Simulation summary

| crystal | symmetry | system | lab value | method | remark | result |
|---|---|---|---|---|---|---|
| ordered CdSe₀.₈S₀.₂ | #82 | - | - | r²SCAN | - | volume 28.1 Å³/atom |
| CaLaCoNbO₆ | #7 | - | - | r2SCAN+U | - | shear modulus 67 GPa; Young's modulus 177 GPa |
| BaSrMgAs₂ | #36 | (021)-oriented surface | - | r2SCAN+rVV10 | may be polar | surface energy 0.89 J/m2 |
| BaAuSi | P-6m2 | - | - | r²SCAN | - | bulk modulus 61 GPa |
| NaCu(SO₄)F | #15 | - | - | HSE06, on the structure from r2SCAN+U | - | electronic permittivity in HSE06 2.56 |
| Sc2UO6 | P321 | - | - | r²SCAN | - | net magnetic moment 0.00 μB/atom |
| Y₄BSe₃ | #166 | - | - | r²SCAN | - | mean ε2 of the transitions between bands from 800 to 2500 nm 21.2; mean absorption of a small sphere in water from 700 to 1350 nm 13.2 μm² per μm³; mean absorption of a small sphere in water from 400 to 700 nm 26.8 μm² per μm³ |
| wurtzite-derived orthorhombic ZnSnN₂ | #33 | temperature: 600, carriers: holes, doping: 19 | - | strained cells' stresses (r2SCAN+rVV10) | - | longitudinal modulus, as AMSET was given it 248 GPa |
| YPd₂Sn | #33 | - | - | r²SCAN | - | highest vibration at Γ, without the longitudinal shift 231 cm⁻¹; lowest optical vibration 38 cm⁻¹; frequency of Y in step with its own copies 112.4 cm⁻¹ |
| La₃AlO₆ | #36 | - | - | r2SCAN+rVV10 | - | lowest optical vibration at Γ 66 cm⁻¹; highest vibration at Γ, with the longitudinal shift 765 cm⁻¹ |
| Pr3Sn5 | Cmcm | (113) surface | - | r²SCAN | - | surface energy 0.70 J/m2 |
| ordered HgSe₀.₅S₀.₅ | #115 | (001)-oriented surface | - | r2SCAN+rVV10 | - | surface energy 0.28 J/m2 |
| Sr₅Al₆ | #187 | - | - | r²SCAN | - | net magnetic moment 0.00 μB/atom |
| HoFeCo | Imma | (013) surface | - | r²SCAN | - | surface energy 1.73 J/m2 |
| LiPaPd₆ | #123 | - | - | the Boltzmann equation for a metal (on r2SCAN's electron-phonon coupling, with PBEsol's spin-orbit correction) | - | mean free path of electrons at 300 K in r2SCAN, with any correction for spin-orbit coupling 18.2 nm; phonon-limited resistivity at 300 K 13.30 μΩ cm; resistivity at 300 K of a square wire 8 nm wide in r2SCAN, with any correction for spin-orbit coupling 37.0 μΩ cm; Drude lifetime of the electrons at 300 K in r2SCAN, with any correction for spin-orbit coupling 29.1 fs; ratio of the highest to the lowest resistivity by direction in r2SCAN, with any correction for spin-orbit coupling 1.44; phonon-limited resistivity at 300 K along the best direction in r2SCAN, with any correction for spin-orbit coupling 11.94 μΩ cm |
| Tl2SnAs2Se6 | P-3 | - | - | r2SCAN+rVV10 | - | formation energy -0.34 eV/atom |
| In₂GeSe | #122 | - | - | HSE | - | computed least direct gap 0.48 eV |
| Sr2P2Se6 | P21/c | (010) surface | - | r2SCAN+rVV10 | - | surface energy 0.47 J/m2 |
| La₂NiRhO₆ | #14 | (100)-oriented surface | - | r²SCAN | - | surface energy 1.42 J/m2 |
| Cd₂Ge₃O₈ | #212 | - | - | G0W0 from r2SCAN, with spin-orbit coupling where it matters, at 300 K | - | density-of-states mass of the holes by G0W0 12.85 mₑ |
| ordered Cd₀.₈Zn₀.₂Te | #160 | - | - | Boltzmann equation in r2SCAN | - | share of the lattice thermal conductivity that is tunnelling between modes at 300 K by the Boltzmann equation in r2SCAN 2.88 %; ratio of the best direction's lattice thermal conductivity to the worst's at 300 K by the Boltzmann equation in r2SCAN 1.07; lattice thermal conductivity in its worst direction at 300 K by the Boltzmann equation in r2SCAN 3.63 W/(m K); mean width of the phonons, as a share of their frequency, at 300 K by the Boltzmann equation in r2SCAN 2.35 %; mean lattice thermal conductivity in r2SCAN at 300 K 3.79 W/(m K) |
| Ni₇Ge | #225 | (100)-oriented surface | - | r²SCAN | - | surface energy 2.33 J/m2 |
| LuCuO₂ | #166 | - | - | r2SCANh | - | computed least direct gap 3.76 eV; computed band gap with spin-orbit coupling 3.58 eV; density 7.77 g/cm³; energy above competing phases 16 meV/atom |
| Sc₅Ga₂Bi | #140 | (001)-oriented surface | - | r²SCAN | - | work function 3.84 eV |
| Sr₂GdCu₂TaO₈ | #140 | - | - | r2SCAN+U | without LO-TO splitting | highest zone-center phonon frequency 892 cm-1 |
| perovskite SrHfS3 | Pnma | - | - | r2SCAN+rVV10 | - | shear modulus 44 GPa; Young's modulus 111 GPa |
| CaGaP | #62 | - | - | Boltzmann equation in r2SCAN | - | share of the lattice thermal conductivity that is tunnelling between modes at 300 K by the Boltzmann equation in r2SCAN 5.31 %; mean width of the phonons, as a share of their frequency, in r2SCAN at 300 K 2.2 % |
| Sr₃B₂S₆ | #15 | - | - | r²SCAN | - | bulk modulus 39 GPa |
| CoNb₃Se₆ | #182 | - | - | r²SCAN | - | volume 20.0 Å³/atom |
| rock-salt MnO | #225 | - | band gap 3.7 eV | HSE | - | computed band gap 3.00 eV |
| tetragonal PbTiO3 | P4mm | gap: HSE06 | - | the Bethe-Salpeter equation (on r2SCAN's bands) | - | binding energy of the lowest singlet exciton by the Bethe-Salpeter equation 0.333 eV; height of the first bright exciton above the lowest singlet 113 meV; separation of the lowest singlet from the first that isn't dark 113 meV; total oscillator strength of the first bright exciton 3.15 per nm³; best-polarised oscillator strength of the first bright exciton 4.7 per nm³; height of the lowest singlet exciton above the lowest triplet 7.5 meV |
| Sc₂Ti₂O₇ | #227 | - | - | r²SCAN | - | electronic permittivity by r2SCAN 5.89 |